With r²SCAN, we obtain for the As–Se complex (As$_{\mathrm{Ga}}$–Se$_{\mathrm{As}}$) in zincblende GaAs (F$\bar{4}$3m) (charge +1, atom: Se with 3 Ga at 2.45 to 2.46 Å and 1 As at 3.02 Å, part of the defect) a net Bader charge on Se in the ground state of -0.74 e.